Calculated properties

Within PBE0-D3(BJ)//ωB97X-D3(BJ), the gas-phase dissociative electron attachment e⁻ + Se(SH) → Se⁻ + SH (remark: not checked against measurements) is found to have a thermochemical threshold energy at 0 K of 0.84 eV.
Within CCSD(T)//ωB97X-D3(BJ), the gas-phase dissociative electron attachment e⁻ + tBuOH → OtBu + H⁻ (parent molecule: tert-butanol) (remark: not checked against measurements) is found to have a thermochemical threshold energy at 0 K of 3.80 eV.
Within B2GP-PLYP-D3(BJ)//ωB97X-D3(BJ), the gas-phase DEA reaction BrO2 + e⁻ → BrO + O⁻ (remark: not checked against measurements) is found to have a thermochemical threshold energy at 0 K of 0.77 eV.
Within ωB97M-V//ωB97X-D3(BJ), the gas-phase dissociative electron attachment e⁻ + Ta(NtBu)(NEtMe)3 → Ta(NtBu)(NEtMe)2⁻ + NEtMe (remark: not checked against measurements) is found to have a thermochemical threshold energy at 0 K of 3.46 eV.
the gas-phase dissociative electron attachment e⁻ + iPr-fmd → (CH3)2CHNCHN + iPr⁻ (parent molecule: the neutral radical of the N,N'-diisopropylformamidinato ligand) was studied in PBE0-D3(BJ)//ωB97X-D3(BJ) (remark: not checked against measurements), where its thermochemical threshold energy at 0 K equals 3.55 eV.
Within r2SCAN-D4//ωB97X-D3(BJ), the gas-phase dissociative electron attachment e⁻ + InMe(NH2)2 → InMe(NH2)⁻ + NH2 (remark: not checked against measurements; a structure keeps a stray imaginary mode) is found to have a thermochemical threshold energy at 0 K of 1.48 eV.
Within B2GP-PLYP-D3(BJ)//ωB97X-D3(BJ), the gas-phase DEA reaction SiCl3(NCO) + e⁻ → SiCl2(NCO) + Cl⁻ (remark: not checked against measurements) is found to have a thermochemical threshold energy at 0 K of 1.17 eV.
loss of neutral SiH3 on electron ionization of gas-phase Sb(SiH3) to leave Sb⁺ and 2 free electrons was studied in r2SCAN-D4//ωB97X-D3(BJ) (remark: not checked against measurements; an atom's spin-orbit lowering may be too small), where its thermochemical threshold energy at 0 K equals 11.03 eV.
Within r2SCAN-D4//ωB97X-D3(BJ), the gas-phase ion-pair formation e⁻ + Bi(OtBu) → Bi⁻ + OtBu⁺ (rearranged) + e⁻ (remark: not checked against measurements) is found to have a thermochemical threshold energy at 0 K of 7.04 eV.
Within CCSD(T)//ωB97X-D3(BJ), the gas-phase dissociative ionization e⁻ + SiH3Et → SiH2Et + H⁺ + 2 e⁻ (remark: not checked against measurements) is found to have a thermochemical threshold energy at 0 K of 17.53 eV.
Within PBE0-D3(BJ)//ωB97X-D3(BJ), the gas-phase dissociative electron attachment e⁻ + Hf(NMe2)(OH)2 → Hf(NMe2)(OH)⁻ + OH (remark: not checked against measurements) is found to have a thermochemical threshold energy at 0 K of 5.26 eV.
Within B2GP-PLYP-D3(BJ)//ωB97X-D3(BJ), gas-phase negative ion formation via e⁻ + SFBr → SBr⁻ + F (remark: not checked against measurements) is found to have a thermochemical threshold energy at 0 K of 0.88 eV.
Within r2SCAN-D4//ωB97X-D3(BJ), the gas-phase dissociative electron attachment e⁻ + Si(OMe)3(OAc) → Si(OMe)3⁻ + OAc (remark: not checked against measurements) is found to have a thermochemical threshold energy at 0 K of 3.69 eV.
the gas-phase dissociative ionization e⁻ + ZrCpBr3 → ZrCpBr2⁺ + Br + 2 e⁻ was studied in PBE0-D3(BJ)//ωB97X-D3(BJ) (remark: not checked against measurements), where its thermochemical threshold energy at 0 K equals 10.84 eV.
the gas-phase dissociative electron attachment e⁻ + MoCp2(NH2)2 → MoCp(NH2)2⁻ + Cp was studied in PBE0-D3(BJ)//ωB97X-D3(BJ) (remark: not checked against measurements; a ground state's spin is unsure), where its thermochemical threshold energy at 0 K equals 1.94 eV.
Within ωB97M-V//ωB97X-D3(BJ), the gas-phase dissociative ionization e⁻ + SnMe3(NEt2) → SnMe3⁺ + NEt2 + 2 e⁻ (remark: not checked against measurements) is found to have a thermochemical threshold energy at 0 K of 9.00 eV.
Within PBE0-D3(BJ)//ωB97X-D3(BJ), the gas-phase dissociative electron attachment e⁻ + (CF3)2C=CH2 → CF3CCH2 + CF3⁻ (parent molecule: hexafluoroisobutene) (remark: not checked against measurements) is found to have a thermochemical threshold energy at 0 K of 2.83 eV.
Within B2GP-PLYP-D3(BJ)//ωB97X-D3(BJ), the gas-phase dissociative electron attachment e⁻ + W(NtBu)(NMe2)2 → W(NMe2)2 + NtBu⁻ (remark: not checked against measurements; a ground state's spin is unsure) is found to have a thermochemical threshold energy at 0 K of 5.96 eV.
the gas-phase ion-pair formation e⁻ + SnBr2 → SnBr⁺ + Br⁻ + e⁻ was studied in B2GP-PLYP-D3(BJ)//ωB97X-D3(BJ) (remark: not checked against measurements), where its thermochemical threshold energy at 0 K equals 7.17 eV.
the gas-phase dissociative ionization e⁻ + RuOF3 → RuOF2 + F⁺ + 2 e⁻ was studied in ωB97M-V//ωB97X-D3(BJ) (remark: not checked against measurements), where its thermochemical threshold energy at 0 K equals 20.36 eV.
the gas-phase dissociative electron attachment e⁻ + RhMeCl → RhCl + CH3⁻ was studied in B2GP-PLYP-D3(BJ)//ωB97X-D3(BJ) (remark: not checked against measurements), where its thermochemical threshold energy at 0 K equals 2.19 eV.
the electron-induced dipolar dissociation of gaseous IrF(CO) into F⁻ and Ir(CO)⁺ was studied in r2SCAN-D4//ωB97X-D3(BJ) (remark: not checked against measurements), where its thermochemical threshold energy at 0 K equals 9.78 eV.
the OsO3F + F⁺ + 2e⁻ channel in the electron ionization of gas-phase OsO3F2 was studied in PBE0-D3(BJ)//ωB97X-D3(BJ) (remark: not checked against measurements), where its thermochemical threshold energy at 0 K equals 20.36 eV.
Within PBE0-D3(BJ)//ωB97X-D3(BJ), the gas-phase dissociative ionization e⁻ + SiH2(NCMe) → SiH(NCMe)⁺ + H + 2 e⁻ (NCMe: acetonitrile) (remark: not checked against measurements) is found to have a thermochemical threshold energy at 0 K of 9.34 eV.